DFT results

- bare monoclinic HfO2(001), surface Hf atom (bonded to 5 O, and to O of the adsorbate; 0.8 Å below the adsorbate-free surface's top heavy atom) beside intact adsorbed CO2, coverage 0.95 per nm²: PBEsol ΔSCF on r2SCAN+rVV10 geometries (remark: its lab check passed, but had no case like this; the surface is metastable, as it has a lower form; less sure for a transition metal in a compound) E_B(Hf 4f7/2) − E_B(substrate Hf 4f7/2) 0.15 eV